DFT results

crystal, space group, functional, computed band gap [eV], measured
Cr2SiB2, "Cmmm, orthorhombic", DFT (r2SCAN), 0.0, -
InAl3As4, "P-43m, cubic", hybrid DFT (HSE06), 2.2, -
Ta5VRe4, "P4/mmm, tetragonal", DFT (r2SCAN), 0.0, -
HfZrN2, I41/amd, DFT (r2SCAN), 0.0, -
Sn3Ge5Si2O20, "P2, monoclinic", hybrid DFT (HSE06), 3.9, -
Zn2SnS2Cl4, P-4m2, hybrid DFT (HSE06), 2.7, -
tristrontium silicate (Sr3SiO5), "P4/ncc, tetragonal", hybrid DFT (HSE06), 5.6, -
Be2MoO4, "Pnma, orthorhombic", hybrid DFT (HSE06), 2.1, -
HfZrSe2, "P-6m2, hexagonal", hybrid DFT (HSE06), 0.0, -
Tc3GaAl2Si3, "Pmmn, orthorhombic", HSEsol, 1.3, -
LiMgScWN4, "Pc, monoclinic", hybrid DFT (HSE06), 3.2, -
Rb2AgGaAs2, "Ibam, orthorhombic", DD-r2SCANH with spin-orbit coupling, 1.3, -
SrGe3Se4, R3m, B3LYP, 1.9, -
KSrTiTaO6, "F-43m, cubic", DD-RSH-CAM with spin-orbit coupling, 4.3, -
nickel dioxide (NiO2), "Pnma, orthorhombic", r2SCAN+U, 0.8, -
NaLi3Be2F8, "Pmma, orthorhombic", hybrid DFT (HSE06), 10.1, -
KAuAl2Te3Se, I41/acd, hybrid DFT (HSE06), 2.4, -
Nb3Ag, "P4/mmm, tetragonal", r2SCAN+rVV10, 0.0, "Nb3Ag (phase not stated): band gap 0 eV (a metal, no gap)"
Ca3CoN3, "P6_3/m, hexagonal", DFT (r2SCAN), 0.9, -
ScRuNOF6, "Imm2, orthorhombic", hybrid DFT (HSE06), 4.1, -
ScSb3O6, P21, hybrid DFT (HSE06), 3.4, -
BaWRe2N6, "Amm2, orthorhombic", DFT (r2SCAN), 0.0, -
NiPd3Si4, P21/m, DFT (r2SCAN), 0.0, -
cadmium diarsenide (CdAs2), "I4_122, tetragonal", hybrid DFT (HSE06), 0.9, band gap 1.0 eV (tetragonal)
CrWO4, "P-42_1m, tetragonal", hybrid DFT (HSE06), 1.7, -
orthorhombic germanium telluride, -, hybrid DFT (HSE06), 0.5, "GeTe (amorphous): optical gap 0.5 eV (300 K, photon energy where absorption coefficient is 100 cm-1, optical absorption)"
chlorotrifluoromethane (CClF3), "R3m, rhombohedral", hybrid DFT (HSE06), 8.6, -
NaCl-type tin telluride, -, r2SCAN+rVV10, 0.0, "band gap 0.18 eV (NaCl type, 300 K)"
K4SnSi7As12, C2/c, hybrid DFT (HSE06), 1.5, -
YInO2, "R3m, rhombohedral", hybrid DFT (HSE06), 1.4, -
Nb2MoTcB6, Amm2, DFT (r2SCAN), 0.0, -
AgMgBeAlTe4, "I-4, tetragonal", DD-RSH-CAM with spin-orbit coupling, 2.9, -